Calculated properties

N on B's site next to interstitial H in h-BN (P63/mmc) (at the measured lattice, charge 0, spin 1/2, about Cs symmetry, nucleus: N with 1 H at 1.00 Å and 2 B at 1.42 Å, 2.41 Å from the atom with the most spin) was studied in HSE06 hybrid DFT, where its isotropic part of the nitrogen-14 hyperfine tensor equals 1.69 MHz, its dipolar hyperfine coupling T of ¹⁴N (A∥ = A<sub>iso</sub> + 2T) equals 1.64 MHz, its Voronoi spin population of the atom equals 0.021 electrons, its site-projected net spin of s character (PAW sphere) equals 0.001 electrons and its p-orbital spin population in the atom's PAW sphere equals 0.015 electrons.
An interstitial Rh atom in gallium mononitride (charge 0, spin 1/2, about C1 symmetry, nucleus: N with 3 Ga at 1.85 to 2.10 Å and 1 Rh at 1.92 Å, 1.92 Å from the atom with the most spin) was studied in r2SCAN on HSE06 geometries (remark: in a test radical the isotropic part was over 25% off the all-electron value), where its isotropic part of the nitrogen-14 hyperfine tensor equals 18.2 MHz and its dipolar hyperfine coupling T of ¹⁴N (A∥ = A<sub>iso</sub> + 2T) equals 13.4 MHz.
A pair made of Sc on the Al site and Ca on the Al site in aluminium nitride (charge +1, spin 1, about Cs symmetry, nucleus: N with 3 Al at 1.90 to 1.94 Å and 1 Ca at 2.22 Å, with the most spin, mean of 2 alike) was studied in r2SCAN on HSE06 geometries (remark: in a test radical the isotropic part was over 25% off the all-electron value), where its isotropic part of the nitrogen-14 hyperfine tensor equals 21.1 MHz and its dipolar hyperfine coupling T of ¹⁴N (A∥ = A<sub>iso</sub> + 2T) equals 16.8 MHz.